DFT results

Task: estimate the r2SCAN result for Sr2NiAu3Zn4 (space group Amm2).
Answer: average distance from Ni to its 5 nearest neighbors 2.431 Å